SnGe3Se8 (space group C2) was studied in PBEsol, where its mean distance from Ge to its 4 nearest neighbours equals 2.374 Å and its mean distance from Sn to its 4 nearest neighbours equals 2.554 Å.

Within r2SCAN, ordered Cu2Si0.5Ge0.5Se3 (space group Cm, no. 8) is found to have a mean distance from Ge to its 4 nearest neighbours of 2.452 Å and a mean distance from Si to its 4 nearest neighbours of 2.333 Å.

Sc2TiGeO7 (space group Cm, no. 8) was studied in r2SCAN, where its mean distance from Ge to its 4 nearest neighbours equals 1.758 Å and its mean distance from Ti to its 4 nearest neighbours equals 1.832 Å.

Within HSE06, ordered Sn0.75Ge0.25S2 (space group P1, no. 1) is found to have a mean distance from Ge to its 4 nearest neighbours of 2.222 Å.

Within r2SCAN, KInGe2O6 (space group C2/c, no. 15) is found to have a mean distance from Ge to its 4 nearest neighbours of 1.759 Å.

K3GeSe3 (space group C2/m, no. 12) was studied in r2SCAN, where its mean distance from Ge to its 4 nearest neighbours equals 2.395 Å.

ordered GaSn0.75Ge0.25Se (space group Cm, no. 8) was studied in rVV10, where its mean distance from Ge to its 4 nearest neighbours equals 2.585 Å and its mean distance from Sn to its 4 nearest neighbours equals 2.695 Å.

Within r2SCAN, ordered MgSi0.5Ge0.5P0.5Sb1.5 (space group P1, no. 1) is found to have a mean distance from Ge to its 4 nearest neighbours of 2.578 Å.